Calculated properties

crystal & case & functional & remark & result \\
\hline
sphalerite-type ZnO with Co occupying 4.17% of the cation sublattice & stress-free, one quasi-random Zn46Co2O48 cell & r²SCAN+rVV10 & not checked against measurements; a structure has almost no gap, so the k-mesh may be too coarse & energy relative to the wurtzite phase 16.8 meV per formula unit \\
chlorinated rutile TiO2(110), with 2.6 terminal Cl and 2.6 bridging Cl per nm² & surface Ti atom (bonded to 5 O, and to O of the adsorbate; 2.5 Å below the adsorbate-free surface's top heavy atom) beside intact adsorbed HCOOH, coverage 0.87 per nm² & r²SCAN ΔSCF on r²SCAN+rVV10 geometries & its lab check passed, but had no case like this; the substrate's Ti line converged slowly; less sure for a transition metal in a compound & Ti 2p3/2 CLS in the initial-state approximation, relative to the substrate peak 0.13 eV \\
amorphous In-Ga oxide (In:Ga = 1:5) & Ga atom (bonded to 4 O at 1.85 to 1.89 Å) (the 2nd highest in coupling of 3 such), defect-free, quenched sample 7 & r²SCAN with semicore states & such values missed their lab check; a learned potential made the glass & ⁷¹Ga QCC (C_Q) 19.0 MHz \\
diamond(001)-2×1 with the rest of the surface covered by H & reaction F* + H* → HF(g) (recombinative desorption) at the two atoms of one dimer (C-F and C-H), 1.01 nm² cell & HSE06-D3(BJ)//r²SCAN+rVV10 & r2SCAN+rVV10 missed its lab check on barriers & reaction barrier 3.58 eV; barrier for the back reaction of the adsorbed products 0.85 eV \\
gas-phase ligand exchange ScCp2Cl + Al(CH3)3 → Sc(CH3)CpCl + Al(CH3)2Cp & - & collision-limit rate theory on PBE0-D3(BJ)//ωB97X-D3(BJ) & not checked against measurements; no saddle was found, and the real rate may be far lower & upper-bound log₁₀[k∞(100 °C)/(cm³ molec⁻¹ s⁻¹)] -28.4; upper-bound log₁₀[k∞(200 °C)/(cm³ molec⁻¹ s⁻¹)] -24.2; upper-bound log₁₀[k∞(300 °C)/(cm³ molec⁻¹ s⁻¹)] -21.4; upper-bound log₁₀[k∞(400 °C)/(cm³ molec⁻¹ s⁻¹)] -19.4 \\
monoclinic Ga2O3 & nearest-neighbor C(O)–Ca(Ga) pair, charge 0, spin 1/2, on the O site with 3 Ga at a mean 1.91 Å and the Ga site with 6 O at a mean 2.00 Å, about C1 symmetry, nucleus: C with 1 O at 1.42 Å, 2 Ga at 1.95 to 2.06 Å and 1 Ca at 2.58 Å, part of the defect and with the most spin & DD-PBE0 on HSE06 geometries & - & ¹³C Fermi contact term a 96.9 MHz; ¹³C anisotropic hyperfine parameter b (A∥ = a + 2b) 67.6 MHz; atomic spin population (Voronoi partitioning) 0.716 electrons \\
amorphous InGaZnO4 of low density (5.53 g/cm³) & O atom (neighbours Ga at 1.86 Å (which has 4 O), Zn at 2.01 Å (3 O), Zn at 2.04 Å (4 O), In at 2.56 Å (6 O); 2.45 Å from the defect) at an O vacancy (charge +2; the missing O was bonded to 2 Ga and 2 Zn; nearest metals Zn at 2.1 Å, Ga at 2.3 Å, Ga at 2.4 Å, Zn at 2.4 Å and Ga at 2.9 Å) & LAK with a full core hole on r²SCAN geometries & such values missed their lab check; a learned potential made the glass & O K-edge XAS onset shift vs. the same atom in the defect-free structure -0.70 eV; shift of the intensity-weighted mean energy of the O K-edge absorption vs. the same atom with the defect absent -0.16 eV \\
encounter complex for gas-phase conversion of GeH2Cl2 and AlH3 into GeH3Cl and AlH2Cl by ligand exchange & singlet & ωB97M-V//ωB97X-D3(BJ) & not checked against measurements & H(298 K) − ΣH(free reactants, 298 K) -41.5 kJ mol⁻¹ \\
amorphous oxide of Ga and Zn in the atomic ratio 5:1 & O atom (neighbours Ga at 1.90 Å (which has 6 O), Ga at 1.92 Å (5 O), Zn at 2.09 Å (4 O), Ga at 2.13 Å (6 O)), defect-free, quenched sample 7, 1 eV broadening, energy scale calibrated to ZnO's measured peak & r²SCAN with half a core hole & not checked against measurements; a learned potential made the glass & O K-edge σ_abs at peak 1 of 2 1.33 Mb; X-ray absorption cross-section σ at the 2nd of 2 O K-edge peaks 1.00 Mb \\
P21/c HfO2 with 3.12% of the cations replaced by Sr and 3.12% by W & stress-free, one quasi-random Hf30SrWO64 cell & HSE06 & - & εr^S (static, mean) 17.9; minimum principal value of the static relative permittivity tensor at fixed strain 14.8; intermediate principal static κ at fixed strain 18.6; largest principal static dielectric constant at fixed strain 20.4 \\
clean (-111) surface of monoclinic ZrO2 & ordered monolayer of the sulfonic acid C10H5F17O3S (R-SO3H → RSO3* + H*, R = 1H,1H,2H,2H-perfluorodecyl, H* on a surface anion) & optB88-vdW on rev-vdW-DF2 geometries & this kind of calculation missed its lab check & surface density that minimises the energy per molecule, of the two values 2.25 and 3.38 2.25 molecules/nm² \\
CuCl2 (001) surface & reaction Cu* + Cl* + H2O(g) → Cu(OH)* + HCl(g) at a top Cu atom (originally bonded to 4 Cl), 1.67 nm² cell & r²SCAN+rVV10 & not checked against measurements; a lower magnetic state may exist & ΔE_rxn for the ligand-uptake step 0.47 eV \\